First-principles data

When Sc3Mg12Ag (P4/mmm) is calculated with r2SCAN meta-GGA, the volume dependence of the magnetic moment, ∂ln m/∂ln V is 0.48 and the modulus of hydrostatic compression is 46.4 GPa.
When Hf₂Mn₃Al intermetallic (P6₃/mmc) is calculated with r2SCAN meta-GGA, the volume dependence of the magnetic moment, ∂ln m/∂ln V is 1.42 and the modulus of hydrostatic compression is 95.5 GPa.
We ran r2SCAN meta-GGA on La3MnAl3Sn2 (P-62m) and found that its volume dependence of the magnetic moment, ∂ln m/∂ln V is 0.50 and its modulus of hydrostatic compression is 63.0 GPa.
When the cerium ytterbium selenide CeYbSe₃ (Cmcm) is calculated with r²SCAN+rVV10, the volume dependence of the magnetic moment, ∂ln m/∂ln V is 0.55 and the modulus of hydrostatic compression is 65.7 GPa.
We ran r2SCAN meta-GGA on the magnesium manganese cobalt carbide MgMnCo₂C (P4/mmm) and found that its volume dependence of the magnetic moment, ∂ln m/∂ln V is 1.34 and its modulus of hydrostatic compression is 129 GPa.
We ran r2SCAN meta-GGA on Y₃NiZn₃ intermetallic (Imm2) and found that its volume dependence of the magnetic moment, ∂ln m/∂ln V is -0.08 and its modulus of hydrostatic compression is 67.9 GPa.
When ZrTaV₄ intermetallic (F4̄3m) is calculated with r2SCAN meta-GGA, the volume dependence of the magnetic moment, ∂ln m/∂ln V is 7.15 and the modulus of hydrostatic compression is 158 GPa.
We ran r2SCAN meta-GGA on Ti₅Mn₄Co intermetallic (P4/mmm) and found that its volume dependence of the magnetic moment, ∂ln m/∂ln V is 4.71 and its modulus of hydrostatic compression is 119 GPa.
We ran r2SCAN meta-GGA on GdCuSn intermetallic (P6₃mc) and found that its volume dependence of the magnetic moment, ∂ln m/∂ln V is 0.00 and its modulus of hydrostatic compression is 80.1 GPa.
We ran r2SCAN meta-GGA on L12 TaCo₃ (Pm3̄m) and found that its volume dependence of the magnetic moment, ∂ln m/∂ln V is 1.30 and its modulus of hydrostatic compression is 252 GPa.
When inverse Heusler Mn₂CoSi (F4̄3m) is calculated with r2SCAN meta-GGA, the volume dependence of the magnetic moment, ∂ln m/∂ln V is 2.06 and the modulus of hydrostatic compression is 165 GPa.
When the magnesium nickel oxide MgNi₂O₄ (Cmcm) is calculated with r²SCAN+U, the volume dependence of the magnetic moment, ∂ln m/∂ln V is 1.19 and the modulus of hydrostatic compression is 191 GPa.
When the tantalum manganese silicide Ta₂MnSi₃ (P6₃/mmc) is calculated with r2SCAN meta-GGA, the volume dependence of the magnetic moment, ∂ln m/∂ln V is 4.45 and the modulus of hydrostatic compression is 227 GPa.
We ran r2SCAN meta-GGA on NiIr4 (I4/m) and found that its volume dependence of the magnetic moment, ∂ln m/∂ln V is 4.23 and its modulus of hydrostatic compression is 337 GPa.
When L10 CrPt is calculated with r2SCAN meta-GGA, the volume dependence of the magnetic moment, ∂ln m/∂ln V is 0.91 and the modulus of hydrostatic compression is 195 GPa.
We ran r2SCAN meta-GGA on Ti3NiPt2Ga2Al (Amm2) and found that its volume dependence of the magnetic moment, ∂ln m/∂ln V is 0.11 and its modulus of hydrostatic compression is 167 GPa.